Calculated properties

intermetallic PdZn5(10-10) (P-62m) (4.1 Å thin film) was studied in r²SCAN (remark: doubtful), where its DOS near EF (about ±0.2 eV) equals 0.552 states/eV per atom.
Within r2SCAN+D3(BJ), the (110) surface of TiRuPtAl (P4mm) (6.6 Å film) is found to have a DOS near EF (about ±0.2 eV) of 0.431 states/eV per atom.
Within r²SCAN, a (100) slab of intermetallic TiPt8 (roughly 8 Å in thickness, outermost Pt sites occupied by Rh) is found to have a DOS near EF (about ±0.2 eV) of 1.377 states/eV per atom.
The (11-20) surface plane of lanthanum gold arsenide LaAuAs (P3m1) (4.4 Å thin film) was studied in r²SCAN (remark: doubtful), where its DOS near EF (about ±0.2 eV) equals 0.640 states/eV per atom.
Within r²SCAN, La6CN2(1 1 0) (P-1) (12.4 Å thin film) (remark: doubtful: the cells may differ in a second way, such as a distortion that only some of them made, so their differences needn't come from the stated change) is found to have a DOS near EF (about ±0.2 eV) of 1.056 states/eV per atom.
The (11-20) surface of BaIrRhCu (R3m) (4.3 Å film) was studied in GGA-PBEsol, where its DOS near EF (about ±0.2 eV) equals 1.124 states/eV per atom, its spin polarization P close to the Fermi level equals 1.99 % and its largest atomic spin magnetic moment equals 0.469 Bohr magnetons.
A (001) slab of molybdenum nickel boride MoNiB2 (around 13 Å in thickness, indices relative to the ordered structure's axes, outermost Ni exchanged for Ir) was studied in r²SCAN, where its DOS near EF (about ±0.2 eV) equals 0.358 states/eV per atom.
Within v2-sregTM, intermetallic Mg2Rh(1 1 0) (I4/mmm) (8.9 Å thin film) (remark: doubtful) is found to have a DOS near EF (about ±0.2 eV) of 0.469 states/eV per atom.
The (0001) surface plane of Rh (rhodium) (R-3m) (19.6 Å thin film) was studied in rVV10, where its DOS near EF (about ±0.2 eV) equals 1.670 states/eV per atom.
Within r2SCAN+rVV10, intermetallic TiNi4(1 1 0) (I4/m) (11.9 Å thin film) is found to have a DOS near EF (about ±0.2 eV) of 1.131 states/eV per atom.
The (0 0 1) surface plane of indium tin selenide InSnSe3 (P-1) (14.4 Å thin film) was studied in HSE, where its DOS near EF (about ±0.2 eV) equals 0.222 states/eV per atom.
WSi2C3(0 1 0) (Imm2) (9.6 Å thin film) was studied in r2SCAN+SOC, where its DOS near EF (about ±0.2 eV) equals 0.230 states/eV per atom.